Formula  Space group  Theory  Result
Cs4PoO4  P-1  hybrid DFT (HSE06)  calculated electronic band gap 3.25 eV
Zr3Cu  P4/mmm  DFT (r2SCAN)  elastic tensor component C11 172 GPa; elastic tensor component C12 54.9 GPa; elastic tensor component C13 90.7 GPa; elastic tensor component C33 139 GPa; elastic tensor component C44 57.8 GPa; elastic tensor component C66 34.5 GPa
Cs2Ca3Cl8  C2/m  hybrid DFT (HSE06)  calculated electronic band gap 6.58 eV
Cu5V2O10  P21/c  DFT (r2SCAN)  hole effective mass along b 2.3 m_0; hole band mass in a direction inclined at 2° to [001] 3.1 m_0; hole effective mass at 2° from the a* axis 43 m_0
Cs2LaCeSe4  P-3m1  r²SCAN+rVV10 shifted to the HSE06 gap  photon energy hν at the 1 per micron onset of direct absorption 4.78 eV; calculated optical absorption onset relative to Eg 1.81 eV; photon energy hν at the 10 per micron onset of direct absorption 4.87 eV; α at 589 nm (direct transitions only) 0.00 per μm; ideal solar cell efficiency η (thickness L = 0.5 μm, direct absorption) 1.9 %
DyCu4Al8  I4/mmm  DFT (r2SCAN)  Cu–Al nearest-neighbor distance 2.54 Å; dNN(Al–Al) 2.65 Å; Dy–Al nearest-neighbor distance 3.04 Å
silver thiophosphate (Ag3PS4)  P-43n  r²SCAN shifted to the HSE06 gap  n(0) 2.54; high-frequency dielectric constant ε∞ 6.45; n at 589 nm 2.72; photon energy hν at the 1 per micron onset of direct absorption 2.84 eV; calculated optical absorption onset relative to Eg 0.96 eV; photon energy hν at the 10 per micron onset of direct absorption 3.38 eV
ordered Hf0.5Zr0.5Mn2  P63mc  DFT (r2SCAN)  formation enthalpy -0.18 eV/atom
Y2CoAu  Amm2  DFT (r2SCAN)  absolute local spin moment on Co including SOC 1.48 μB
Ir4SiP  P4/mmm  DFT (r2SCAN)  unscreened Drude plasma energy 8.46 eV; position of the lowest plasmon resonance 22.67 eV; localized surface plasmon resonance quality factor −ε1/ε2 at 633 nm 1.7; solar absorptance of an opaque sample 27 %; daylight transmission at 10 nm thickness 51 %; hyperbolic bandwidth 0.00 eV
In2ZrI6  R-3  r²SCAN + SOC  valence-band spin-splitting energy 0.00 meV; spin-splitting parameter α of the valence band 0.00 eV Å; conduction-electron spin splitting 0.00 meV; CB spin-splitting coefficient α 0.00 eV Å
AgInTeS  I212121  hybrid DFT (HSE06)  calculated electronic band gap 1.20 eV
La2Ag5Cl12  P-1  r²SCAN+rVV10  magnetic moment per atom 0.00 μB per atom
Ca4SnBi2  C2/m  r²SCAN+rVV10  5s orbital population per Sn atom (occupied states) 1.7; centroid of the occupied Sn 5s PDOS (EF = 0) -7.20 eV; 5p orbital population per Sn atom (occupied states) 4.0; centroid of the occupied Sn 5p PDOS (EF = 0) -1.64 eV; 6s orbital population per Bi atom (occupied states) 1.8; centroid of the occupied Bi 6s PDOS (EF = 0) -10.91 eV
MnFe2Pt5  Cmmm  DFT (r2SCAN)  maximum integrated spin magnetization within an atomic sphere 3.93 μB
AgReF6  R-3  DFT (r2SCAN)  Re–F nearest-neighbor distance 1.90 Å; Ag–F nearest-neighbor distance 2.43 Å